When the vacancy-nitrogen pair (v_In–N_O) in indium gallium zinc oxide (InGaZnO4) (space group No. 10) (Ga and Zn ordered in rows, charge +1, C1 symmetry, atom: the defect's N, with 2 O as neighbours) is calculated with DFT (r2SCAN) (remark: the defect has a further local mode, which wasn't calculated), the angle between two N–O bonds at the central nitrogen atom is 107 degrees.